optB88-vdW predicts that KTlZn$_{2}$F$_{6}$ (Fm-3m) has an average electron effective mass of 0.71 mₑ. DFT-LDA predicts that Zr$_{3}$Sc$_{3}$Ru$_{2}$Pt$_{4}$ (I4/mmm) has an E$_{form}$ of -1.0 eV/atom.